Within optB88-vdW, LiMgPtSn (F4̄3m, cubic) is found to have a density of states N(E) averaged over approximately E_F ± 0.2 eV of 0.279 states/eV per atom. NbWO₄ (Cmmm, orthorhombic) (+6.75% shear strain between [001] and [100]) was studied in PBEsol (remark: doubtful: the average over energy may be far from the value at the Fermi level itself, and can even change the other way), where its density of states N(E) averaged over approximately E_F ± 0.2 eV equals 0.476 states/eV per atom.